## TiSi$_{2}$C$_{2}$Sn (P3m1), at a pressure of 8 GPa
GGA-PBEsol results
near-Fermi-level density of states (DOS, window half-width ≈ 0.2 eV): 0.425 states/eV per atom
largest local spin magnetic moment μ$_{spin}$: 0.154 Bohr magnetons

## gamma′-GaNi$_{3}$
GGA-PBEsol results
near-Fermi-level density of states (DOS, window half-width ≈ 0.2 eV): 1.062 states/eV per atom
Fermi velocity averaged over the Fermi surface: 2.133 10⁵ m/s
DOS spin polarization near E$_{F}$: -31.85 %
largest local spin magnetic moment μ$_{spin}$: 0.213 Bohr magnetons

## Sn$_{2}$FeMn$_{5}$ (Amm2), at a pressure of 5 GPa
GGA-PBE results
near-Fermi-level density of states (DOS, window half-width ≈ 0.2 eV): 0.735 states/eV per atom
DOS spin polarization near E$_{F}$: 15.82 %
largest local spin magnetic moment μ$_{spin}$: 1.623 Bohr magnetons

## RuWO$_{4}$ (Cmmm)
GGA-PBEsol results
near-Fermi-level density of states (DOS, window half-width ≈ 0.2 eV): 0.467 states/eV per atom

## ordered CoNiSb$_{0.5}$As$_{1.5}$ (Pmm2), at a pressure of 20 GPa
rev-vdW-DF2 results
near-Fermi-level density of states (DOS, window half-width ≈ 0.2 eV): 0.526 states/eV per atom

## MoTiN (I$\bar{4}$m2), uniaxial strain ε = +1% along [001]
LDA results
near-Fermi-level density of states (DOS, window half-width ≈ 0.2 eV): 0.511 states/eV per atom
elastic strain energy: 0.875 meV atom⁻¹
stress along the uniaxial loading direction (positive for tension): 2.428 GPa

## AlZr$_{3}$ (Pm$\bar{3}$m)
GGA-PBE results
near-Fermi-level density of states (DOS, window half-width ≈ 0.2 eV): 0.726 states/eV per atom
G$_{Hill}$: 55.77 GPa
E$_{VRH}$: 141.1 GPa
single-crystal elastic constant C11: 148.3 GPa
single-crystal elastic constant C12: 75.65 GPa
single-crystal elastic constant C44: 74.36 GPa
experiment: Young's modulus 135 GPa (L1_2)

## Zn$_{3}$Nb (Pm$\bar{3}$m), fixed VZn$_{3}$ cell
LDA results
near-Fermi-level density of states (DOS, window half-width ≈ 0.2 eV): 0.306 states/eV per atom
Fermi velocity averaged over the Fermi surface: 5.985 10⁵ m/s

## Ta$_{3}$Hf$_{4}$ (Imm2), at a pressure of 12 GPa
WC results
near-Fermi-level density of states (DOS, window half-width ≈ 0.2 eV): 1.178 states/eV per atom

## VNiSi (F-43m)
AM05 results
near-Fermi-level density of states (DOS, window half-width ≈ 0.2 eV): 1.370 states/eV per atom
Fermi velocity averaged over the Fermi surface: 1.300 10⁵ m/s
DOS spin polarization near E$_{F}$: 82.48 %
largest local spin magnetic moment μ$_{spin}$: 0.835 Bohr magnetons

## ordered CoP$_{0.5}$As$_{0.5}$ (Pmc2$_{1}$), (001) in-plane biaxial strain of -1.2%
GGA-PBEsol results
near-Fermi-level density of states (DOS, window half-width ≈ 0.2 eV): 0.507 states/eV per atom
elastic strain energy: 3.376 meV atom⁻¹
average in-plane stress (tensile positive): -3.789 GPa

## TaVC$_{2}$ (R$\bar{3}$m)
TPSS results
near-Fermi-level density of states (DOS, window half-width ≈ 0.2 eV): 0.407 states/eV per atom
Fermi velocity averaged over the Fermi surface: 4.966 10⁵ m/s

## fcc Ti
LAK results
near-Fermi-level density of states (DOS, window half-width ≈ 0.2 eV): 1.420 states/eV per atom
Fermi velocity averaged over the Fermi surface: 3.546 10⁵ m/s

## PdS (P6$_{3}$mc)
GGA-PBE results
near-Fermi-level density of states (DOS, window half-width ≈ 0.2 eV): 0.912 states/eV per atom
Fermi velocity averaged over the Fermi surface: 4.151 10⁵ m/s
G$_{Hill}$: 7.19 GPa
E$_{VRH}$: 20.95 GPa
total energy with respect to the P42/m structure: 272.0 meV atom⁻¹
ν$_{VRH}$: 0.457

## WNbS$_{2}$Te$_{2}$, two-dimensional (2D) nanosheet
GGA-PBEsol results
near-Fermi-level density of states (DOS, window half-width ≈ 0.2 eV): 0.770 states/eV per atom

## ordered Ta$_{1.5}$Nb$_{1.5}$Pb (R32), (0001) in-plane biaxial strain of +1.2%
GGA-PBE results
near-Fermi-level density of states (DOS, window half-width ≈ 0.2 eV): 1.025 states/eV per atom
elastic strain energy: 1.332 meV atom⁻¹
average in-plane stress (tensile positive): 1.527 GPa